Computed values

formula, symmetry, system, method, remark, ionization potential [eV]
monoclinic Ag4P2S7, "C2/c, No. 15", "(001)-oriented surface, Ag termination above S, from the bulk band edges", HSE, -, 6.43
orthorhombic BiCuSF2, "Cmcm, No. 63", "(100)-oriented surface, BiCuSF2 termination above BiCuSF2, from the bulk band edges", HSE, -, 6.36
YZnAsO, P4/nmm, "(101) surface, ending in Y over ZnO, from the bulk band edges", HSE, -, 3.29
orthorhombic Ho3GaS6, "Cmc21, No. 36", "(110)-oriented surface, S termination above Ho, S and S, from the bulk band edges", r²SCAN, 4f levels left out, 6.07